compound; symmetry; case; functional; result
(11-20) rhombohedral La2Rh surface; R-3m; slab thickness = 8.5 Å; r2SCAN meta-GGA; electron work function 2.90 eV
tetragonal HfNiPtZn; I-4m2; -; DFT (PBEsol); heat of formation -0.66 eV/atom